Simulation summary

1. a 6-atom Zn cluster on monolayer 1T-PtSe2, lowest form found, unreacted with the surface: rev-vdW-DF2 (remark: the same calculation in r2SCAN+rVV10 missed its lab check; a larger cell may hold a lower, longer shape) energy gain per atom on clustering of isolated adatoms (positive if clustering is favorable) 0.18 eV, ΔE for detaching one adatom to infinite separation on the surface -0.05 eV, E/atom above the bulk metal 0.73 eV, cluster binding energy per atom with respect to atoms in vacuum (> 0 if bound) 0.37 eV, energy cost of dividing into two surface-bound clusters with 4 and 2 atoms 0.24 eV, energy cost of dividing into two surface-bound clusters with 3 and 3 atoms 0.35 eV
2. Si(111) with a full top-site F termination (one F per top Si atom) after adsorbing 10.4 F per nm², 1.15 nm² slab cell: r²SCAN+rVV10 (remark: a rebuilt layer, which a real surface needn't reach) average Bader charge on added F atoms coordinated to 1 Si -0.86 e, mean F-Si bond distance for added F coordinated to 1 Si 1.583 Å
3. cyclo[C(CH2O)CHCHCHCH]_ads → cyclo[C(CH2)CHCHCHCH]_ads + O_ads at the platinum (111) surface: optB88-vdW//rev-vdW-DF2 (remark: the same calculation in rev-vdW-DF2 missed its lab check) forward activation barrier from the adsorbed reactant 0.84 eV
4. first-order saddle point on the gas-phase protolysis pathway from BBr2F + HF to BBrF2 + HBr, singlet PES: ωB97X-D3(BJ) interatomic distance R(H-Br) of the incipient bond 1.71 Å, Mayer bond order (MBO) of the H–Br bond being formed 0.49
5. a-In-Zn-O (cation ratio In:Zn = 1:5), O atom (neighbours Zn at 1.94 Å (which has 4 O), Zn at 2.02 Å (4 O), In at 2.11 Å (5 O), In at 2.31 Å (5 O); 2.4 Å from the defect) at an O vacancy (charge +2; the missing O was bonded to 2 In and 2 Zn; nearest metals Zn at 2.3 Å, Zn at 2.4 Å, In at 2.4 Å, In at 2.7 Å and Zn at 2.9 Å): LAK on r²SCAN geometries (remark: such values missed their lab check; a learned potential made the glass) ¹⁷O C_Q -1.76 MHz, EFG asymmetry parameter η 0.20
6. a parallel bilayer of GaSe-type AlSe in AbbA BccB stacking, sites lettered from the bottom, anions in capitals: r²SCAN+rVV10 (remark: not checked against measurements) ΔV (top vacuum − bottom vacuum) 2.0 mV, average electrostatic potential at the top-layer atoms relative to the bottom-layer atoms 0.8 mV, Δn_e transferred from the lower to the upper layer 0.15 ×10¹² cm⁻²
7. aqueous species VO(C3H3O4)(C3H4O4)(OH)⁺, distorted octahedral, singlet, ligand bound by 4 carboxyl O, protonated at carboxyl O ×3; ligand, in any protonation state: malonate: ωB97M-V/SMD//B3LYP-D4 with no outer waters min. Wiberg BO for V–O(carboxyl) 0.15, greatest Wiberg BO of any V–O(carboxy) bond 0.67, Wiberg bond index between vanadium and the oxo oxygen 2.17, WBO(V–OH) 1.10
8. GaAs (110) slab with every top Ga bonded to one OH and every top As to one H, etch step *Ga + *OH + HCl(g) → *Ga-Cl + H2O(g) (HCl turning OH into H2O), 1.35 nm² slab cell: ωB97M-V//r²SCAN+rVV10 (remark: not checked against measurements; a higher saddle may lie on the way; the saddle covers only a later part of the step; the surface is metastable, as it has a lower form) activation barrier relative to the initial state 0.01 eV, E_TS relative to the separated reactants -0.71 eV, overall barrier including desorption (largest rise from any state to a later one) 0.40 eV
9. Si adsorbed on Cu(100), 1.7 Si atoms per nm², energetically preferred site: rev-vdW-DF2 z(Si) − z(top atoms of clean surface) 1.45 Å, closest silicon–copper contact distance 2.32 Å, Bader charge on Si 0.27 e
10. atomic helium (one atom) on freestanding 1L 1H-MoTe2 with one vacancy in the top Te sublayer: r²SCAN+rVV10 zero-point energy shift of the penetration transition state relative to the free-gas limit 0.079 eV
11. CH2CHCH2 adsorbed on N/Ti-terminated TiN(100): optB88-vdW//rev-vdW-DF2 (remark: the same calculation in rev-vdW-DF2 missed its lab check) formation energy referenced to gas-phase CH4 and H2 2.32 eV
12. NO adsorbed on Si-terminated HfSi(210) (axes b < c < a): detailed balance with unit sticking on RPBE//rev-vdW-DF2 (remark: the same calculation in rev-vdW-DF2 missed its lab check on binding energies) log10 k_des(200 °C) in s⁻¹ -9.1, log10 k_des(300 °C) in s⁻¹ -4.6, log10 k_des(400 °C) in s⁻¹ -1.4
13. a-Ga-Zn-O (cation ratio Ga:Zn = 1:2), O atom (of a hydroxyl; neighbours Zn at 1.97 Å (which has 4 O), Zn at 2.07 Å (4 O), Zn at 2.08 Å (4 O); H at 0.973 Å; 0.97 Å from the defect) at interstitial H (charge +1; as a hydroxyl; nearest metals Zn at 2.5 Å, Zn at 2.5 Å, Zn at 2.5 Å, Zn at 2.8 Å and Zn at 2.8 Å), 1 eV line broadening, absolute energy scale set by the measured peak of ZnO: r²SCAN with a full core hole (remark: such values missed their lab check; a learned potential made the glass) oxygen K-edge photoabsorption onset (defined by σ reaching 0.25 Mb) 534.24 eV, O K-edge absorption centroid position in the 528–548 eV window 539.33 eV, X-ray absorption peak energy E_p (O K edge, 1st of 3 peaks) 536.2 eV, energy of the 2nd of 3 maxima in the oxygen K-edge X-ray absorption spectrum 541.2 eV, photon energy at the 3rd of 3 O K-edge absorption maxima 544.3 eV
14. clean β-Ga2O3(010), reaction Ga(OiPr)2* + iPrOH(g) → Ga(OiPr)3* + H* (on O) at a top Ga atom (originally bonded to 3 O), 1.37 nm² slab cell: RPBE//r²SCAN+rVV10 (remark: not checked against measurements; a state may be metastable; the surface is metastable, as it has a lower form) ΔE_rxn for the ligand-uptake step -0.81 eV
15. SiH3N(CH3)2* dissociation to SiH2N(CH3)2* + H* over F-precovered (13.2 nm⁻²), Si-terminated C54-TiSi2(111), slab cell with a surface area of 1.36 nm²: rev-vdW-DF2 (remark: this method missed its lab check on clean surfaces' barriers; the layer has a lower arrangement that the search missed; the barrier may be too high, as the path starts above the reactants' lowest state; the surface itself rearranges; counts from the reactant's rearranged layer; the top may be too high, as its layer is in a higher form than the reactant's; the search may have missed a lower arrangement of the layer; may include a further rebuilding of the surface; the layer is metastable; the clean surface's value is doubtful) transition-state destabilization relative to the clean surface, both energies referenced to the gas (positive = less stable) 0.64 eV
16. uncovered monoclinic HfO2 (-111), ligand transfer O* + Htfac → O-H* + tfac* (tfac = trifluoroacetylacetonate), which hands tfac to a top Hf atom (originally bonded to 6 O), 1.31 nm² slab cell: r²SCAN+rVV10 new O–Hf bond length in the product 2.22 Å, new H–O bond length in the product 0.96 Å
17. N(Si)2 dangling-bond defect near the interfaces of Si3N4 with the polar faces of Al0.25Ga0.75N, 1.8 Å into the amorphous Si3N4 from interface 2, the N face, (000-1), of Al0.25Ga0.75N against Si3N4, total charge 0, reaction: N• + H2 → N-H + H: LC-ωPBE (remark: one path at one site in one model; the dangling bond's spin starts on another atom; not checked against measurements) reaction energy for infinitely separated reactants and products -0.33 eV
18. MFM capacitor of tetragonal (P4mm) PbZr0.5Ti0.5O3 (001) with its Ir-terminated IrAl(001) top and bottom electrodes shorted, 16 cation planes thick, ending in (Zr,Ti)O2 below and PbO above, ordered alloy, CsCl-type IrAl strained to fit the film, abrupt single-domain model, at the bottom electrode: r²SCAN+rVV10 (remark: this method missed its lab check; the electrode is strained by up to 5.7%; sensitive to the k-mesh; carriers spilled into the film in r2SCAN+rVV10, so barriers and fields reflect a pinned band edge, not the interface; includes any change in the interface's bonding) change in electron barrier height on polarisation reversal (pointing away from the electrode minus towards it) 1.51 eV, effective interfacial screening length 0.087 Å
19. a Si dangling bond (backed by two Si and one Ge) with B in place of the Si near the interface of HfO2/SiO2 on Si0.75Ge0.25(001) strained to Si, 0.5 Å into the Si0.75Ge0.25 from interface 1, the upper (001) face of Si0.75Ge0.25 against SiO2: HSE06 (remark: one site in one model; shallow levels aren't counted) preferred charge state in the p-type limit (Fermi level at the Si0.75Ge0.25 VBM) 0.00 e, favored charge state under n-type-limit conditions, E_F = E_C of Si0.75Ge0.25 -1 e
20. amorphous In-Ga-Zn oxide (In:Ga:Zn = 2:1:2), O atom (bonded to 2 In and 2 Zn; 3.15 Å from the defect) at an O vacancy (charge +2; the missing O was bonded to 3 In; nearest metals In at 2.3 Å, In at 2.4 Å, In at 2.5 Å, Zn at 3.2 Å and In at 3.4 Å): LAK on r²SCAN geometries (remark: such values missed their lab check; a learned potential made the glass; includes a lasting rearrangement of the glass) ¹⁷O C_Q 2.10 MHz
21. the intermediate in the aqueous cleavage of the Hf-N bond of HfF3-NHHf(OH)3 (a cluster model of the oxidised surface of a nitride of Hf) by HCl, 3 further explicit waters, etchant at 1 mol/L, its parts already together, a path on which the metal first binds the new group; at this point: with the bond whole and a new group other than water on the metal: B3LYP-D4/C-PCM r(Hf–N_leaving) 2.254 Å
22. β-Si3N4(0001) with a NH2 coverage of 6.0 nm⁻² and a NH coverage of 6.0 nm⁻², etch step (*N)2(*NH)Si(NH2) + HF(g) + H2O(g) → (*N)2(*NH)SiF + H2O(g) + NH3(g) (HF replacing NH2, with H2O as the proton's relay), 1.50 nm² slab cell: r²SCAN+rVV10 zero-point energy correction to the activation barrier, relative to the adsorbed state 0.07 eV, ΔZPE of the transition state relative to the separated reactants 0.23 eV, zero-point correction to the joint adsorption energy of both molecules before they react 0.16 eV, ΔZPE of reaction (separated reactants → separated products) 0.03 eV
23. amorphous multicomponent oxide with In, Ga and Zn cations in a mole ratio of 3:2:1, O atom (bonded to 2 In and 2 Zn; to 3 In and 2 Zn without the defect; 2.58 Å from the defect) at an O vacancy holding two H (charge +2; as one H on metal and a hydroxyl; the missing O was bonded to 1 In, 1 Ga and 1 Zn; nearest metals Zn at 1.9 Å, Ga at 1.9 Å, In at 2.3 Å, Ga at 3.3 Å and In at 3.7 Å): HSE06 on r²SCAN geometries (remark: such values missed their lab check; a learned potential made the glass) ¹⁷O C_Q -1.47 MHz
24. cubic Y2O3 (Ia-3), Zn on Y's site, charge +1, spin 1, on the Y site with 6 O at a mean 2.28 Å, about C2 symmetry, nucleus: O with 4 Y at 2.24 to 2.38 Å, 2.8 Å from the atom with the most spin, mean of 2 alike: r²SCAN on HSE06 geometries (remark: a lower, rearranged state exists) integrated spin magnetization in the atom's Voronoi volume 0.101 electrons